Calculated properties

Formula, Symmetry, System, Method, Remark, Result, lab value
Ba3CaLa2N4, Pm, -, PET-OMat-S (machine-learned potential), doubtful: it includes the strain energy of another functional's geometry, heat of formation -0.82 eV per atom, -
francium tin bromide FrSnBr3, "Pm-3m, No. 221", -, DFT-r2SCAN, -, heat of formation -1.45 eV per atom, -
Sr-Cu-Zn compound SrCuZn3, "Cmcm, No. 63", -, HSEsol, -, calculated bandgap 0.00 eV, -
Sc-Ag-Zn-Al compound ScAgZnAl, "F-43m, No. 216", "(110)-oriented surface, slab thickness = 9.1 Å", r2SCAN+SOC, -, electronic density of states near the Fermi level (within about 0.2 eV) 0.429 states/eV per atom, -
LaCuO3, Ama2, "(010) surface, 6.3 Å film", DFT-HSE06, -, IP 5.70 eV, -
Ti-Co-Pt compound TiCo2Pt, "P4/mmm, No. 123", -, PBEsol+DMFT, -, maximum dynamically screened moment of a d shell in the paramagnetic state 0.322 Bohr magnetons; largest instantaneous d-electron local moment 1.595 Bohr magnetons, -
Na2HOBr, "P2_1/m, No. 11", -, DFT-r2SCAN, -, heat of formation -1.62 eV per atom, -
SnSb3, R-3m, "Pb substituting for Sb, 1 in 24", DFT-r2SCAN, -, substitution energy E_sub 0.30 eV, -
Zr-Cu compound Zr4Cu3, "I4/mmm, No. 139", "(100)-oriented surface, slab thickness = 8.0 Å", DFT-PBEsol, -, calculated bandgap 0.00 eV, -
cesium lithium magnesium sulfide CsLiMgS2, "I-4m2, No. 119", "neutral Cs vacancy (VCs), simulation box of 25 atoms", DFT-r2SCAN, -, total magnetization of the cell 1 Bohr magnetons; largest single-site spin moment (m_max) 0.117 Bohr magnetons, -
scandium indium gallium nitride ScIn3Ga2N6, "P3m1, No. 156", "neutral N vacancy (VN) (site 3 of 6), simulation box of 36 atoms", r2SCAN+D3(BJ)-ATM, "doubtful: the moment doesn't fit the electron count, so bands are partly filled on this k-mesh", total magnetization of the cell 0.875 Bohr magnetons; largest single-site spin moment (m_max) 0.075 Bohr magnetons, -
Ta4Ru3Al, P4/mmm, "(110) surface, 10.6 Å film", r2SCAN+D3(BJ)-ATM, -, surface energy per unit area 2.36 J m-2, -
strontium titanium oxide SrTiO3, "R-3, No. 148", "(11-20)-oriented surface, slab thickness = 8.0 Å", HISS, -, electron affinity 1.40 eV, SrTiO3 (Pm-3m): electron affinity 3.9 eV
In5P4As (100), "I-4, No. 82", slab thickness = 9.3 Å, DFT-HSE06, -, IP 4.80 eV, -
zirconium titanium boride ZrTiB, "Cm, No. 8", -, optB88-vdW, -, average volume per atom 15.0 Å^3/atom, -
SnGeSe2, "P3m1, No. 156", "Bi substitutional on Ge (BiGe) (site 2 of 3), site fraction 1/9", MACE-MPA-0 (machine-learned potential), -, substitution energy E_sub -0.17 eV, -
lanthanum tin phosphide La8Sn5P, "I-4, No. 82", "neutral La vacancy (VLa) (9-fold site), relative to the pure elements, supercell of 28 atoms", DFT-HSE06, doubtful: it includes the strain energy of another functional's geometry, E_f 2.61 eV, -
Cu2HgGeS2Te2, "Fmm2, No. 42", -, DFT-PBEsol, -, average volume per atom 23.5 Å^3/atom, -
Mo-Pt compound MoPt2, "Immm, No. 71", "(110)-oriented surface, slab thickness = 13.5 Å", DFT (LDA), -, workfunction 5.54 eV, -
MgZn2S2Se, "Cm, No. 8", "neutral Mg vacancy (VMg), simulation box of 36 atoms", DFT-r2SCAN, "doubtful: the moment doesn't fit the electron count, so bands are partly filled on this k-mesh", total magnetization of the cell 1.888 Bohr magnetons; largest single-site spin moment (m_max) 0.328 Bohr magnetons, -
Ta-Nb-Mo compound Ta3NbMo4, "P4/mmm, No. 123", "Ti substitutional on Nb (TiNb), site fraction 1/4", DFT-r2SCAN, -, electronic density of states near the Fermi level (within about 0.4 eV) 0.783 states/eV per atom, -
Ba-Pt-Pd-Ga compound Ba2PtPdGa6, "R-3m, No. 166", "Cd substitutional on Ga (CdGa), site fraction 1/18", DFT-HSE06, -, substitution energy E_sub 0.36 eV, -
Ti3Au5, P4/mmm, -, DFT-HSE06, -, calculated bandgap 0.00 eV, -
TaSi3C4, P3m1, "V substituting for Si (site 2 of 3), 1 in 12", DFT-PBEsol, -, electronic density of states near the Fermi level (within about 0.4 eV) 0.337 states/eV per atom; spin polarization near the Fermi level 3.53 %; total magnetization of the cell 0.577 Bohr magnetons; largest single-site spin moment (m_max) 0.583 Bohr magnetons, -
Ta2Nb4CN5, "Pmm2, No. 25", -, TM, -, electronic density of states near the Fermi level (within about 0.4 eV) 0.311 states/eV per atom, -
In4Sn5, C2/m, "(010) surface, 7.2 Å film", r2SCAN+SOC, -, workfunction 4.11 eV, -
Ir-Rh compound Ir2Rh3, "P2_1/m, No. 11", "(010)-oriented surface, slab thickness = 5.7 Å", r2SCAN+SOC, doubtful, electronic density of states near the Fermi level (within about 0.2 eV) 1.386 states/eV per atom, -
TiMoCN, "P-3m1, No. 164", -, DFT-r2SCAN, -, cell parameter a 2.916 Å; lattice parameter c 11.02 Å, -
Cs-K-Au compound Cs4KAu5, "P4/mmm, No. 123", -, DFT-HSE06, -, calculated bandgap 0.56 eV, -
Ga5AlP2As4, "P3m1, No. 156", -, DFT-PBEsol, -, calculated largest gap near E_F 0.684 eV; calculated HOMO-LUMO energy gap ΔE_HL 0.684 eV, -
Zn7S5SeTe, "R3m, No. 160", "neutral Zn vacancy (VZn) (site 1 of 7), relative to the pure elements, supercell of 42 atoms", DFT-PBEsol, -, E_f 3.10 eV, -
copper phosphide Cu2P, "P4/nmm, No. 129", "(101)-oriented surface, slab thickness = 12.2 Å", mBEEF, -, electronic density of states near the Fermi level (within about 0.2 eV) 0.300 states/eV per atom, -